Simulation summary

Formula & System & Theory & Remark & Result \\
\hline
gaseous Nb(CH3O)5 & 10 Pa partial pressure, N$_{2}$ buffer gas at 100 Pa & unimolecular rate theory on r2SCAN-D4//PBE0-D3(BJ) & the same calculation in ωB97M-V missed its lab check on main-group rates; faster routes may be missing & log10 k$_{uni}$ (k$_{uni}$ in s⁻¹, summed over all one-step decomposition channels) at 100 °C -12.5; log10 k$_{uni}$ (k$_{uni}$ in s⁻¹, summed over all one-step decomposition channels) at 200 °C -6.2; log10 k$_{uni}$ (k$_{uni}$ in s⁻¹, summed over all one-step decomposition channels) at 300 °C -2.9; log10 k$_{uni}$ (k$_{uni}$ in s⁻¹, summed over all one-step decomposition channels) at 400 °C -0.6; temperature where the summed rate of all one-step unimolecular decomposition channels equals 0.01 s⁻¹ 335 °C \\
gaseous Al(CH3O)Cl2 & 10 Pa partial pressure, N$_{2}$ buffer gas at 100 Pa & unimolecular rate theory on CCSD(T)//PBE0-D3(BJ) & the same calculation in ωB97M-V missed its lab check on main-group rates & log10 k$_{uni}$ (k$_{uni}$ in s⁻¹, summed over all one-step decomposition channels) at 100 °C -13.5; log10 k$_{uni}$ (k$_{uni}$ in s⁻¹, summed over all one-step decomposition channels) at 200 °C -7.9; log10 k$_{uni}$ (k$_{uni}$ in s⁻¹, summed over all one-step decomposition channels) at 300 °C -4.2; log10 k$_{uni}$ (k$_{uni}$ in s⁻¹, summed over all one-step decomposition channels) at 400 °C -1.6; temperature where the summed rate of all one-step unimolecular decomposition channels equals 0.01 s⁻¹ 380 °C \\
gaseous Al(dmap)I2 & 10 Pa in 100 Pa of N2, dmap: 1-dimethylamino-2-propoxide & unimolecular rate theory on ωB97M-V//PBE0-D3(BJ) & this method missed its lab check on main-group rates & log10 k$_{uni}$ (k$_{uni}$ in s⁻¹, summed over all one-step decomposition channels) at 100 °C -22.6; log10 k$_{uni}$ (k$_{uni}$ in s⁻¹, summed over all one-step decomposition channels) at 200 °C -14.8; log10 k$_{uni}$ (k$_{uni}$ in s⁻¹, summed over all one-step decomposition channels) at 300 °C -9.6; log10 k$_{uni}$ (k$_{uni}$ in s⁻¹, summed over all one-step decomposition channels) at 400 °C -5.6; temperature where the summed rate of all one-step unimolecular decomposition channels equals 0.01 s⁻¹ 515 °C \\
gaseous Al(acac)(CH3)2 & 10 Pa in 100 Pa of N2, acac: acetylacetonate & unimolecular rate theory on r2SCAN-D4//PBE0-D3(BJ) & the same calculation in ωB97M-V missed its lab check on main-group rates & log10 k$_{uni}$ (k$_{uni}$ in s⁻¹, summed over all one-step decomposition channels) at 100 °C -17.1; log10 k$_{uni}$ (k$_{uni}$ in s⁻¹, summed over all one-step decomposition channels) at 200 °C -10.8; log10 k$_{uni}$ (k$_{uni}$ in s⁻¹, summed over all one-step decomposition channels) at 300 °C -6.7; log10 k$_{uni}$ (k$_{uni}$ in s⁻¹, summed over all one-step decomposition channels) at 400 °C -3.7; temperature where the summed rate of all one-step unimolecular decomposition channels equals 0.01 s⁻¹ 475 °C \\
gaseous Al(N(CH3)2)2(acac) & 10 Pa in 100 Pa of N2, acac: acetylacetonate & unimolecular rate theory on PBE0-D3(BJ) & the same calculation in ωB97M-V missed its lab check on main-group rates & log10 k$_{uni}$ (k$_{uni}$ in s⁻¹, summed over all one-step decomposition channels) at 100 °C -7.2; log10 k$_{uni}$ (k$_{uni}$ in s⁻¹, summed over all one-step decomposition channels) at 200 °C -1.7; log10 k$_{uni}$ (k$_{uni}$ in s⁻¹, summed over all one-step decomposition channels) at 300 °C 1.4; log10 k$_{uni}$ (k$_{uni}$ in s⁻¹, summed over all one-step decomposition channels) at 400 °C 3.1; temperature where the summed rate of all one-step unimolecular decomposition channels equals 0.01 s⁻¹ 195 °C \\
gaseous Al(CH3CH(CH2)CH3)2Cp & 10 Pa partial pressure, N$_{2}$ buffer gas at 100 Pa & unimolecular rate theory on r2SCAN-D4//PBE0-D3(BJ) & the same calculation in ωB97M-V missed its lab check on main-group rates & log10 k$_{uni}$ (k$_{uni}$ in s⁻¹, summed over all one-step decomposition channels) at 100 °C -3.5; log10 k$_{uni}$ (k$_{uni}$ in s⁻¹, summed over all one-step decomposition channels) at 200 °C 0.1; log10 k$_{uni}$ (k$_{uni}$ in s⁻¹, summed over all one-step decomposition channels) at 300 °C 2.4; log10 k$_{uni}$ (k$_{uni}$ in s⁻¹, summed over all one-step decomposition channels) at 400 °C 4.1; temperature where the summed rate of all one-step unimolecular decomposition channels equals 0.01 s⁻¹ 135 °C \\
gaseous Ta((CH3)3CN)(N(CH3)2)3 & 10 Pa partial pressure, N$_{2}$ buffer gas at 100 Pa & unimolecular rate theory on r2SCAN-D4//PBE0-D3(BJ) & the same calculation in ωB97M-V missed its lab check on main-group rates & log10 k$_{uni}$ (k$_{uni}$ in s⁻¹, summed over all one-step decomposition channels) at 100 °C -12.8; log10 k$_{uni}$ (k$_{uni}$ in s⁻¹, summed over all one-step decomposition channels) at 200 °C -7.3; log10 k$_{uni}$ (k$_{uni}$ in s⁻¹, summed over all one-step decomposition channels) at 300 °C -3.5; log10 k$_{uni}$ (k$_{uni}$ in s⁻¹, summed over all one-step decomposition channels) at 400 °C -0.3; temperature where the summed rate of all one-step unimolecular decomposition channels equals 0.01 s⁻¹ 345 °C \\
gaseous Al(CH3CH(CH3)O)(CH3)2 & 10 Pa partial pressure, N$_{2}$ buffer gas at 100 Pa & unimolecular rate theory on ωB97M(2)//PBE0-D3(BJ) & the same calculation in ωB97M-V missed its lab check on main-group rates & log10 k$_{uni}$ (k$_{uni}$ in s⁻¹, summed over all one-step decomposition channels) at 100 °C -7.4; log10 k$_{uni}$ (k$_{uni}$ in s⁻¹, summed over all one-step decomposition channels) at 200 °C -2.6; log10 k$_{uni}$ (k$_{uni}$ in s⁻¹, summed over all one-step decomposition channels) at 300 °C 0.2; log10 k$_{uni}$ (k$_{uni}$ in s⁻¹, summed over all one-step decomposition channels) at 400 °C 2.2; temperature where the summed rate of all one-step unimolecular decomposition channels equals 0.01 s⁻¹ 220 °C \\
gaseous Al(CH3CH(CH2)CH3)2(iPr-amd) & 10 Pa in 100 Pa of N2, iPr-amd: N,N'-diisopropylacetamidinate & unimolecular rate theory on ωB97M(2)//PBE0-D3(BJ) & the same calculation in ωB97M-V missed its lab check on main-group rates & log10 k$_{uni}$ (k$_{uni}$ in s⁻¹, summed over all one-step decomposition channels) at 100 °C -14.4; log10 k$_{uni}$ (k$_{uni}$ in s⁻¹, summed over all one-step decomposition channels) at 200 °C -8.6; log10 k$_{uni}$ (k$_{uni}$ in s⁻¹, summed over all one-step decomposition channels) at 300 °C -4.8; log10 k$_{uni}$ (k$_{uni}$ in s⁻¹, summed over all one-step decomposition channels) at 400 °C -2.1; temperature where the summed rate of all one-step unimolecular decomposition channels equals 0.01 s⁻¹ 405 °C \\
gaseous BHF2 & 10 Pa partial pressure, N$_{2}$ buffer gas at 100 Pa & unimolecular rate theory on ωB97M(2)//PBE0-D3(BJ) & the same calculation in ωB97M-V missed its lab check on main-group rates & log10 k$_{uni}$ (k$_{uni}$ in s⁻¹, summed over all one-step decomposition channels) at 100 °C -47.4; log10 k$_{uni}$ (k$_{uni}$ in s⁻¹, summed over all one-step decomposition channels) at 200 °C -34.9; log10 k$_{uni}$ (k$_{uni}$ in s⁻¹, summed over all one-step decomposition channels) at 300 °C -26.7; log10 k$_{uni}$ (k$_{uni}$ in s⁻¹, summed over all one-step decomposition channels) at 400 °C -21.1 \\
gaseous SiH3I & 10 Pa partial pressure, N$_{2}$ buffer gas at 100 Pa & unimolecular rate theory on ωB97M-V//PBE0-D3(BJ) & this method missed its lab check on main-group rates & log10 k$_{uni}$ (k$_{uni}$ in s⁻¹, summed over all one-step decomposition channels) at 100 °C -21.6; log10 k$_{uni}$ (k$_{uni}$ in s⁻¹, summed over all one-step decomposition channels) at 200 °C -14.5; log10 k$_{uni}$ (k$_{uni}$ in s⁻¹, summed over all one-step decomposition channels) at 300 °C -9.8; log10 k$_{uni}$ (k$_{uni}$ in s⁻¹, summed over all one-step decomposition channels) at 400 °C -6.6; temperature where the summed rate of all one-step unimolecular decomposition channels equals 0.01 s⁻¹ 635 °C \\
gaseous Ta(CH3)3Cl2 & 10 Pa partial pressure, N$_{2}$ buffer gas at 100 Pa & unimolecular rate theory on ωB97M(2)//PBE0-D3(BJ) & the same calculation in ωB97M-V missed its lab check on main-group rates; faster routes may be missing & log10 k$_{uni}$ (k$_{uni}$ in s⁻¹, summed over all one-step decomposition channels) at 100 °C -8.8; log10 k$_{uni}$ (k$_{uni}$ in s⁻¹, summed over all one-step decomposition channels) at 200 °C -4.0; log10 k$_{uni}$ (k$_{uni}$ in s⁻¹, summed over all one-step decomposition channels) at 300 °C -0.9; log10 k$_{uni}$ (k$_{uni}$ in s⁻¹, summed over all one-step decomposition channels) at 400 °C 1.4; temperature where the summed rate of all one-step unimolecular decomposition channels equals 0.01 s⁻¹ 260 °C \\
gaseous SiHF3 & 10 Pa in 100 Pa of N2 & unimolecular rate theory on ωB97M(2)//PBE0-D3(BJ) & the same calculation in ωB97M-V missed its lab check on main-group rates & log10 k$_{uni}$ (k$_{uni}$ in s⁻¹, summed over all one-step decomposition channels) at 100 °C -37.1; log10 k$_{uni}$ (k$_{uni}$ in s⁻¹, summed over all one-step decomposition channels) at 200 °C -26.3; log10 k$_{uni}$ (k$_{uni}$ in s⁻¹, summed over all one-step decomposition channels) at 300 °C -19.2; log10 k$_{uni}$ (k$_{uni}$ in s⁻¹, summed over all one-step decomposition channels) at 400 °C -14.3 \\
gaseous SiBr3CH3 & 10 Pa partial pressure, N$_{2}$ buffer gas at 100 Pa & unimolecular rate theory on ωB97M-V//PBE0-D3(BJ) & this method missed its lab check on main-group rates & log10 k$_{uni}$ (k$_{uni}$ in s⁻¹, summed over all one-step decomposition channels) at 100 °C -32.6; log10 k$_{uni}$ (k$_{uni}$ in s⁻¹, summed over all one-step decomposition channels) at 200 °C -22.7; log10 k$_{uni}$ (k$_{uni}$ in s⁻¹, summed over all one-step decomposition channels) at 300 °C -16.0; log10 k$_{uni}$ (k$_{uni}$ in s⁻¹, summed over all one-step decomposition channels) at 400 °C -11.0; temperature where the summed rate of all one-step unimolecular decomposition channels equals 0.01 s⁻¹ 725 °C \\
gaseous Al(CH3CH(CH3)O)(C2H5)2 & 10 Pa partial pressure, N$_{2}$ buffer gas at 100 Pa & unimolecular rate theory on CCSD(T)//PBE0-D3(BJ) & the same calculation in ωB97M-V missed its lab check on main-group rates & log10 k$_{uni}$ (k$_{uni}$ in s⁻¹, summed over all one-step decomposition channels) at 100 °C -9.4; log10 k$_{uni}$ (k$_{uni}$ in s⁻¹, summed over all one-step decomposition channels) at 200 °C -4.7; log10 k$_{uni}$ (k$_{uni}$ in s⁻¹, summed over all one-step decomposition channels) at 300 °C -1.5; log10 k$_{uni}$ (k$_{uni}$ in s⁻¹, summed over all one-step decomposition channels) at 400 °C 0.7; temperature where the summed rate of all one-step unimolecular decomposition channels equals 0.01 s⁻¹ 285 °C \\
gaseous Al(CH3CH(CH2)CH3)2(MeCp) & 10 Pa partial pressure, N$_{2}$ buffer gas at 100 Pa & unimolecular rate theory on ωB97M-V//PBE0-D3(BJ) & this method missed its lab check on main-group rates & log10 k$_{uni}$ (k$_{uni}$ in s⁻¹, summed over all one-step decomposition channels) at 100 °C -7.2; log10 k$_{uni}$ (k$_{uni}$ in s⁻¹, summed over all one-step decomposition channels) at 200 °C -3.0; log10 k$_{uni}$ (k$_{uni}$ in s⁻¹, summed over all one-step decomposition channels) at 300 °C -0.1; log10 k$_{uni}$ (k$_{uni}$ in s⁻¹, summed over all one-step decomposition channels) at 400 °C 1.8; temperature where the summed rate of all one-step unimolecular decomposition channels equals 0.01 s⁻¹ 230 °C \\
gaseous SiBr(CH3)3 & 10 Pa partial pressure, N$_{2}$ buffer gas at 100 Pa & unimolecular rate theory on CCSD(T)//PBE0-D3(BJ) & the same calculation in ωB97M-V missed its lab check on main-group rates; faster routes may be missing & log10 k$_{uni}$ (k$_{uni}$ in s⁻¹, summed over all one-step decomposition channels) at 100 °C -28.6; log10 k$_{uni}$ (k$_{uni}$ in s⁻¹, summed over all one-step decomposition channels) at 200 °C -19.6; log10 k$_{uni}$ (k$_{uni}$ in s⁻¹, summed over all one-step decomposition channels) at 300 °C -13.8; log10 k$_{uni}$ (k$_{uni}$ in s⁻¹, summed over all one-step decomposition channels) at 400 °C -9.7; temperature where the summed rate of all one-step unimolecular decomposition channels equals 0.01 s⁻¹ 680 °C \\
gaseous Al(CH3CH(CH2)CH3)2(CH3) & 10 Pa partial pressure, N$_{2}$ buffer gas at 100 Pa & unimolecular rate theory on CCSD(T)//PBE0-D3(BJ) & the same calculation in ωB97M-V missed its lab check on main-group rates & log10 k$_{uni}$ (k$_{uni}$ in s⁻¹, summed over all one-step decomposition channels) at 100 °C -3.2; log10 k$_{uni}$ (k$_{uni}$ in s⁻¹, summed over all one-step decomposition channels) at 200 °C 0.2; log10 k$_{uni}$ (k$_{uni}$ in s⁻¹, summed over all one-step decomposition channels) at 300 °C 2.5; log10 k$_{uni}$ (k$_{uni}$ in s⁻¹, summed over all one-step decomposition channels) at 400 °C 4.1; temperature where the summed rate of all one-step unimolecular decomposition channels equals 0.01 s⁻¹ 130 °C \\
gaseous AlH2F & 10 Pa partial pressure, N$_{2}$ buffer gas at 100 Pa & unimolecular rate theory on ωB97M(2)//PBE0-D3(BJ) & the same calculation in ωB97M-V missed its lab check on main-group rates & log10 k$_{uni}$ (k$_{uni}$ in s⁻¹, summed over all one-step decomposition channels) at 100 °C -35.0; log10 k$_{uni}$ (k$_{uni}$ in s⁻¹, summed over all one-step decomposition channels) at 200 °C -25.2; log10 k$_{uni}$ (k$_{uni}$ in s⁻¹, summed over all one-step decomposition channels) at 300 °C -18.8; log10 k$_{uni}$ (k$_{uni}$ in s⁻¹, summed over all one-step decomposition channels) at 400 °C -14.3 \\
gaseous Al(iPr-amd)(C2H5)2 & 10 Pa in 100 Pa of N2, iPr-amd: N,N'-diisopropylacetamidinate & unimolecular rate theory on PBE0-D3(BJ) & the same calculation in ωB97M-V missed its lab check on main-group rates & log10 k$_{uni}$ (k$_{uni}$ in s⁻¹, summed over all one-step decomposition channels) at 100 °C -16.9; log10 k$_{uni}$ (k$_{uni}$ in s⁻¹, summed over all one-step decomposition channels) at 200 °C -10.6; log10 k$_{uni}$ (k$_{uni}$ in s⁻¹, summed over all one-step decomposition channels) at 300 °C -6.5; log10 k$_{uni}$ (k$_{uni}$ in s⁻¹, summed over all one-step decomposition channels) at 400 °C -3.4; temperature where the summed rate of all one-step unimolecular decomposition channels equals 0.01 s⁻¹ 450 °C \\
gaseous Al(C2H5)I2 & 10 Pa in 100 Pa of N2 & unimolecular rate theory on ωB97M(2)//PBE0-D3(BJ) & the same calculation in ωB97M-V missed its lab check on main-group rates & log10 k$_{uni}$ (k$_{uni}$ in s⁻¹, summed over all one-step decomposition channels) at 100 °C -9.2; log10 k$_{uni}$ (k$_{uni}$ in s⁻¹, summed over all one-step decomposition channels) at 200 °C -4.6; log10 k$_{uni}$ (k$_{uni}$ in s⁻¹, summed over all one-step decomposition channels) at 300 °C -1.5; log10 k$_{uni}$ (k$_{uni}$ in s⁻¹, summed over all one-step decomposition channels) at 400 °C 0.6; temperature where the summed rate of all one-step unimolecular decomposition channels equals 0.01 s⁻¹ 280 °C \\
gaseous cod & 10 Pa in 100 Pa of N2, cod: 1,5-cyclooctadiene & unimolecular rate theory on PBE0-D3(BJ) & the same calculation in ωB97M-V missed its lab check on main-group rates; faster routes may be missing & log10 k$_{uni}$ (k$_{uni}$ in s⁻¹, summed over all one-step decomposition channels) at 100 °C -24.8; log10 k$_{uni}$ (k$_{uni}$ in s⁻¹, summed over all one-step decomposition channels) at 200 °C -16.8; log10 k$_{uni}$ (k$_{uni}$ in s⁻¹, summed over all one-step decomposition channels) at 300 °C -11.6; log10 k$_{uni}$ (k$_{uni}$ in s⁻¹, summed over all one-step decomposition channels) at 400 °C -7.8; temperature where the summed rate of all one-step unimolecular decomposition channels equals 0.01 s⁻¹ 620 °C \\
gaseous cyclo[C(CH3)CH2CH2CH2CH] & 10 Pa partial pressure, N$_{2}$ buffer gas at 100 Pa & unimolecular rate theory on ωB97M(2)//PBE0-D3(BJ) & the same calculation in ωB97M-V missed its lab check on main-group rates; faster routes may be missing & log10 k$_{uni}$ (k$_{uni}$ in s⁻¹, summed over all one-step decomposition channels) at 100 °C -22.3; log10 k$_{uni}$ (k$_{uni}$ in s⁻¹, summed over all one-step decomposition channels) at 200 °C -14.9; log10 k$_{uni}$ (k$_{uni}$ in s⁻¹, summed over all one-step decomposition channels) at 300 °C -10.1; log10 k$_{uni}$ (k$_{uni}$ in s⁻¹, summed over all one-step decomposition channels) at 400 °C -6.6; temperature where the summed rate of all one-step unimolecular decomposition channels equals 0.01 s⁻¹ 610 °C \\
gaseous AlH2(acac) & 10 Pa in 100 Pa of N2, acac: acetylacetonate & unimolecular rate theory on ωB97M-V//PBE0-D3(BJ) & this method missed its lab check on main-group rates & log10 k$_{uni}$ (k$_{uni}$ in s⁻¹, summed over all one-step decomposition channels) at 100 °C -15.5; log10 k$_{uni}$ (k$_{uni}$ in s⁻¹, summed over all one-step decomposition channels) at 200 °C -9.5; log10 k$_{uni}$ (k$_{uni}$ in s⁻¹, summed over all one-step decomposition channels) at 300 °C -5.6; log10 k$_{uni}$ (k$_{uni}$ in s⁻¹, summed over all one-step decomposition channels) at 400 °C -2.8; temperature where the summed rate of all one-step unimolecular decomposition channels equals 0.01 s⁻¹ 435 °C \\
gaseous Al(C2H5)2Br & 10 Pa partial pressure, N$_{2}$ buffer gas at 100 Pa & unimolecular rate theory on r2SCAN-D4//PBE0-D3(BJ) & the same calculation in ωB97M-V missed its lab check on main-group rates & log10 k$_{uni}$ (k$_{uni}$ in s⁻¹, summed over all one-step decomposition channels) at 100 °C -4.5; log10 k$_{uni}$ (k$_{uni}$ in s⁻¹, summed over all one-step decomposition channels) at 200 °C -0.8; log10 k$_{uni}$ (k$_{uni}$ in s⁻¹, summed over all one-step decomposition channels) at 300 °C 1.6; log10 k$_{uni}$ (k$_{uni}$ in s⁻¹, summed over all one-step decomposition channels) at 400 °C 3.4; temperature where the summed rate of all one-step unimolecular decomposition channels equals 0.01 s⁻¹ 165 °C \\
gaseous Al(CH3O)(CH3)2 & 10 Pa in 100 Pa of N2 & unimolecular rate theory on CCSD(T)//PBE0-D3(BJ) & the same calculation in ωB97M-V missed its lab check on main-group rates & log10 k$_{uni}$ (k$_{uni}$ in s⁻¹, summed over all one-step decomposition channels) at 100 °C -14.6; log10 k$_{uni}$ (k$_{uni}$ in s⁻¹, summed over all one-step decomposition channels) at 200 °C -8.7; log10 k$_{uni}$ (k$_{uni}$ in s⁻¹, summed over all one-step decomposition channels) at 300 °C -4.9; log10 k$_{uni}$ (k$_{uni}$ in s⁻¹, summed over all one-step decomposition channels) at 400 °C -2.2; temperature where the summed rate of all one-step unimolecular decomposition channels equals 0.01 s⁻¹ 405 °C \\
gaseous Al(CH2CHCH2)(N(CH3)2)2 & 10 Pa partial pressure, N$_{2}$ buffer gas at 100 Pa & unimolecular rate theory on ωB97M-V//PBE0-D3(BJ) & this method missed its lab check on main-group rates & log10 k$_{uni}$ (k$_{uni}$ in s⁻¹, summed over all one-step decomposition channels) at 100 °C -9.5; log10 k$_{uni}$ (k$_{uni}$ in s⁻¹, summed over all one-step decomposition channels) at 200 °C -4.8; log10 k$_{uni}$ (k$_{uni}$ in s⁻¹, summed over all one-step decomposition channels) at 300 °C -1.7; log10 k$_{uni}$ (k$_{uni}$ in s⁻¹, summed over all one-step decomposition channels) at 400 °C 0.5; temperature where the summed rate of all one-step unimolecular decomposition channels equals 0.01 s⁻¹ 285 °C \\
gaseous BHI2 & 10 Pa in 100 Pa of N2 & unimolecular rate theory on ωB97M(2)//PBE0-D3(BJ) & the same calculation in ωB97M-V missed its lab check on main-group rates & log10 k$_{uni}$ (k$_{uni}$ in s⁻¹, summed over all one-step decomposition channels) at 100 °C -35.0; log10 k$_{uni}$ (k$_{uni}$ in s⁻¹, summed over all one-step decomposition channels) at 200 °C -25.1; log10 k$_{uni}$ (k$_{uni}$ in s⁻¹, summed over all one-step decomposition channels) at 300 °C -18.7; log10 k$_{uni}$ (k$_{uni}$ in s⁻¹, summed over all one-step decomposition channels) at 400 °C -14.2 \\
gaseous MoO2(acac)2 & 10 Pa in 100 Pa of N2, acac: acetylacetonate & unimolecular rate theory on r2SCAN-D4//PBE0-D3(BJ) & the same calculation in ωB97M-V missed its lab check on main-group rates & log10 k$_{uni}$ (k$_{uni}$ in s⁻¹, summed over all one-step decomposition channels) at 100 °C -10.8; log10 k$_{uni}$ (k$_{uni}$ in s⁻¹, summed over all one-step decomposition channels) at 200 °C -5.9; log10 k$_{uni}$ (k$_{uni}$ in s⁻¹, summed over all one-step decomposition channels) at 300 °C -2.7; log10 k$_{uni}$ (k$_{uni}$ in s⁻¹, summed over all one-step decomposition channels) at 400 °C -0.4; temperature where the summed rate of all one-step unimolecular decomposition channels equals 0.01 s⁻¹ 325 °C \\
gaseous Al(C2H5)3 & 10 Pa partial pressure, N$_{2}$ buffer gas at 100 Pa & unimolecular rate theory on ωB97M-V//PBE0-D3(BJ) & this method missed its lab check on main-group rates & log10 k$_{uni}$ (k$_{uni}$ in s⁻¹, summed over all one-step decomposition channels) at 100 °C -5.4; log10 k$_{uni}$ (k$_{uni}$ in s⁻¹, summed over all one-step decomposition channels) at 200 °C -1.5; log10 k$_{uni}$ (k$_{uni}$ in s⁻¹, summed over all one-step decomposition channels) at 300 °C 1.0; log10 k$_{uni}$ (k$_{uni}$ in s⁻¹, summed over all one-step decomposition channels) at 400 °C 2.8; temperature where the summed rate of all one-step unimolecular decomposition channels equals 0.01 s⁻¹ 185 °C \\
gaseous Al(CH3CH(CH2)CH3)F2 & 10 Pa partial pressure, N$_{2}$ buffer gas at 100 Pa & unimolecular rate theory on ωB97M-V//PBE0-D3(BJ) & this method missed its lab check on main-group rates; faster routes may be missing & log10 k$_{uni}$ (k$_{uni}$ in s⁻¹, summed over all one-step decomposition channels) at 100 °C -9.0; log10 k$_{uni}$ (k$_{uni}$ in s⁻¹, summed over all one-step decomposition channels) at 200 °C -4.2; log10 k$_{uni}$ (k$_{uni}$ in s⁻¹, summed over all one-step decomposition channels) at 300 °C -1.1; log10 k$_{uni}$ (k$_{uni}$ in s⁻¹, summed over all one-step decomposition channels) at 400 °C 1.1; temperature where the summed rate of all one-step unimolecular decomposition channels equals 0.01 s⁻¹ 270 °C \\
gaseous BHCl2 & 10 Pa partial pressure, N$_{2}$ buffer gas at 100 Pa & unimolecular rate theory on ωB97M-V//PBE0-D3(BJ) & this method missed its lab check on main-group rates & log10 k$_{uni}$ (k$_{uni}$ in s⁻¹, summed over all one-step decomposition channels) at 100 °C -38.4; log10 k$_{uni}$ (k$_{uni}$ in s⁻¹, summed over all one-step decomposition channels) at 200 °C -27.8; log10 k$_{uni}$ (k$_{uni}$ in s⁻¹, summed over all one-step decomposition channels) at 300 °C -20.9; log10 k$_{uni}$ (k$_{uni}$ in s⁻¹, summed over all one-step decomposition channels) at 400 °C -16.1 \\